Computed values

Compound; Case; Method; Remark; Result
the gas-phase oxidative addition RhH(CO)3 + SiH4 → RhH2(SiH3)(CO)3; -; collision-limit rate theory on ωB97M-V//ωB97X-D3(BJ); "this method missed its lab check on rates; no saddle was found, and the real rate may be far lower; may be far slower at low pressure"; "base-10 logarithm of an upper limit to the limiting high-pressure rate constant k∞ in cm³ molecule⁻¹ s⁻¹ at 100 °C -9.4; base-10 logarithm of an upper limit to the limiting high-pressure rate constant k∞ in cm³ molecule⁻¹ s⁻¹ at 200 °C -9.3; base-10 logarithm of an upper limit to the limiting high-pressure rate constant k∞ in cm³ molecule⁻¹ s⁻¹ at 300 °C -9.3; base-10 logarithm of an upper limit to the limiting high-pressure rate constant k∞ in cm³ molecule⁻¹ s⁻¹ at 400 °C -9.4"
4H-SiC(0001), with one H on each top Si atom, after adsorbing 3.1 HCl per nm²; surface area of 0.98 nm² per cell; r2SCAN+rVV10; "a rebuilt layer, which a real surface needn't reach; on the hexagonally stacked one of this polytype's two terraces; this method missed its lab check on level shifts"; change in vacuum level on surface modification, aligned to the potential in the slab interior 0.39 eV
second reaction intermediate (IM2) in the aqueous-phase Ga–As scission of the GaAs model cluster Ga(OH)₂(H₂O)-AsH₂ by HBr; "3 further explicit waters, etchant at 1 mol/L, its parts already together, a path on which the metal first binds the new group; at this point: with the bond whole and a new group other than water on the metal"; ωB97M-V/SMD//B3LYP-D4; -; "Wiberg bond order between the central Ga and the leaving As 0.71; intrinsic atomic orbital partial charge on the central gallium atom 0.97 e; partial charge on the leaving arsenic from intrinsic atomic orbital analysis 0.42 e; new-bond Ga–Br Wiberg index 0.89"
Cl substituting for Co at the Σ9 (221)[1-10] symmetric tilt grain boundary in fluorite CoSi2; one solute per 1.27 nm² of boundary area; r2SCAN; not checked against measurements; "Rice-Wang change in work of separation per solute atom, solute left in its as-cleaved position (negative if embrittling) -4.33 eV; change in ideal work of separation per area, solute remaining where cleavage leaves it -0.55 J/m²; segregation energy at the free surface without solute redistribution after cleavage, zero at a substitutional site in bulk CoSi₂ (negative = segregates) -4.47 eV"